Relaxed structures from a DFT study of Mg on B's site next to a vacancy of N in BN (F-43m)

They can include metastable forms, forms that only their symmetry keeps from distorting, and reference structures, such as a clean host or a free molecule. Many lattices were held, and may come from another functional. Learned potentials proposed many of the starting structures, and made any amorphous part.

A supercell with the defect (107 B, 1 Mg and 107 N atoms), relaxed in r2SCAN:
215
Lattice="0 10.8294 0 -10.8294 0 0 0 0 10.8294" pbc="T T T"
B -3.606 0.002 0.002
B -9.021 1.826 0.041
B -5.413 1.805 -0.001
B -7.212 3.618 0.004
B -0.002 3.606 0.002
B -9.024 5.41 0.001
B -5.413 5.413 0.002
B -1.805 5.413 -0.001
B -7.204 7.204 0.006
B -3.618 7.213 0.004
B -8.935 8.936 0.042
B -5.41 9.024 0.001
B -1.826 9.022 0.041
N -6.319 0.901 0.901
N -2.707 0.898 0.898
N -8.095 2.733 0.905
N -4.514 2.708 0.901
N -0.898 2.707 0.898
N -9.925 4.515 0.904
N -6.311 4.517 0.903
N -2.708 4.514 0.901
N -8.12 6.317 0.903
N -4.517 6.311 0.903
N -0.901 6.32 0.901
N -9.927 8.13 0.887
N -6.317 8.12 0.903
N -2.733 8.095 0.905
N -8.129 9.928 0.888
N -4.515 9.925 0.904
N -9.823 0.997 0.997
N -0.998 9.823 0.998
B -9.021 0.041 1.826
B -5.413 0 1.805
B -10.806 1.803 1.802
B -7.212 1.811 1.811
B -3.603 1.8 1.799
B -9.02 3.615 1.812
B -5.41 3.609 1.805
B -1.799 3.603 1.799
B -7.215 5.413 1.809
B -3.609 5.411 1.805
B 0.001 5.413 1.805
B -9.018 7.213 1.813
B -5.413 7.215 1.809
B -1.811 7.213 1.811
B -7.213 9.018 1.813
B -3.615 9.02 1.812
B -0.041 9.022 1.826
B -1.803 10.806 1.803
N -8.095 0.905 2.733
N -4.514 0.901 2.707
N -0.898 0.898 2.707
N -9.922 2.729 2.728
N -6.311 2.711 2.71
N -2.705 2.705 2.705
N -8.117 4.518 2.712
N -4.511 4.511 2.708
N -0.901 4.514 2.707
N -9.925 6.318 2.708
N -6.317 6.317 2.71
N -2.711 6.311 2.71
N -8.123 8.123 2.707
N -4.518 8.117 2.712
N -0.905 8.095 2.733
N -9.93 9.93 2.711
N -6.318 9.926 2.708
N -2.729 9.922 2.729
B -7.212 0.005 3.617
B -0.002 0.003 3.605
B -9.02 1.813 3.615
B -5.41 1.806 3.609
B -1.799 1.8 3.603
B -10.825 3.614 3.613
B -7.216 3.612 3.611
B -3.607 3.607 3.607
B -9.022 5.415 3.612
B -5.413 5.413 3.61
B -1.805 5.411 3.609
B -7.218 7.219 3.613
B -3.612 7.216 3.611
B -0.005 7.212 3.617
B -9.03 9.03 3.608
B -5.415 9.022 3.612
B -1.812 9.02 3.615
B -3.614 10.825 3.613
N -9.925 0.904 4.515
N -6.311 0.903 4.517
N -2.708 0.901 4.513
N -8.117 2.712 4.518
N -4.511 2.708 4.511
N -0.901 2.708 4.513
N -9.925 4.518 4.518
N -6.316 4.514 4.514
N -2.708 4.511 4.511
N -8.121 6.319 4.514
N -4.514 6.316 4.514
N -0.903 6.311 4.517
N -9.927 8.12 4.514
N -6.319 8.121 4.514
N -2.712 8.117 4.518
N -8.12 9.927 4.514
N -4.518 9.925 4.518
N -0.904 9.925 4.515
B -9.024 0.002 5.41
B -5.413 0.002 5.413
B -1.805 0 5.412
B -7.215 1.809 5.412
B -3.609 1.806 5.41
B 0.001 1.805 5.413
B -9.022 3.613 5.415
B -5.413 3.611 5.413
B -1.805 3.61 5.41
B -7.219 5.416 5.415
B -3.611 5.413 5.413
B -0.002 5.413 5.413
B -9.025 7.22 5.413
B -5.415 7.219 5.415
B -1.809 7.215 5.412
B -7.22 9.025 5.413
B -3.613 9.022 5.415
B -0.001 9.024 5.41
N -8.12 0.903 6.317
N -4.517 0.903 6.311
N -0.901 0.901 6.319
N -9.925 2.708 6.318
N -6.317 2.71 6.317
N -2.711 2.711 6.311
N -8.121 4.514 6.319
N -4.514 4.514 6.316
N -0.903 4.517 6.311
N -9.927 6.316 6.316
N -6.318 6.318 6.318
N -2.71 6.317 6.317
N -8.122 8.122 6.318
N -4.515 8.121 6.319
N -0.903 8.12 6.317
N -9.925 9.925 6.316
N -6.316 9.927 6.316
N -2.708 9.926 6.318
B -7.204 0.007 7.204
B -3.618 0.005 7.212
B -9.018 1.814 7.212
B -5.413 1.809 7.215
B -1.811 1.811 7.212
B -7.218 3.613 7.218
B -3.612 3.612 7.216
B -0.005 3.618 7.212
B -9.025 5.413 7.22
B -5.415 5.416 7.218
B -1.809 5.413 7.215
B -7.219 7.22 7.219
B -3.613 7.219 7.218
B -0.006 7.204 7.204
B -9.023 9.024 7.207
B -5.413 9.025 7.22
B -1.813 9.018 7.212
B -10.827 10.827 7.214
N -9.927 0.888 8.129
N -6.317 0.903 8.119
N -2.733 0.905 8.095
N -8.123 2.707 8.122
N -4.518 2.712 8.117
N -0.905 2.733 8.095
N -9.927 4.515 8.12
N -6.319 4.514 8.121
N -2.712 4.518 8.117
N -8.122 6.318 8.122
N -4.514 6.319 8.121
N -0.903 6.317 8.119
N -9.921 8.117 8.116
N -6.318 8.122 8.122
N -2.707 8.123 8.123
N -8.117 9.921 8.116
N -4.514 9.927 8.12
N -0.888 9.928 8.129
B -8.936 0.042 8.935
B -0.042 8.936 8.935
B -5.41 0.002 9.024
B -1.826 0.041 9.021
B -7.213 1.814 9.018
B -3.615 1.813 9.02
B -0.041 1.827 9.021
B -9.03 3.609 9.029
B -5.415 3.613 9.022
B -1.812 3.615 9.02
B -7.22 5.413 9.025
B -3.613 5.415 9.022
B -0.001 5.41 9.024
B -9.023 7.208 9.023
B -5.413 7.22 9.025
B -1.813 7.213 9.018
B -7.207 9.024 9.023
B -3.608 9.03 9.029
N -0.998 0.997 9.823
N -8.129 0.888 9.927
N -4.515 0.904 9.924
N -9.93 2.712 9.929
N -6.318 2.708 9.925
N -2.729 2.729 9.922
N -8.121 4.515 9.926
N -4.518 4.518 9.925
N -0.904 4.515 9.924
N -9.925 6.316 9.925
N -6.316 6.316 9.926
N -2.708 6.318 9.925
N -8.117 8.117 9.921
N -4.515 8.12 9.926
N -0.888 8.13 9.927
N -6.316 9.925 9.925
N -2.712 9.93 9.929
Mg -10.593 10.592 10.593
B -1.803 1.803 10.805
B -3.613 3.614 10.824
B -10.827 7.215 10.827
B -7.214 10.827 10.827
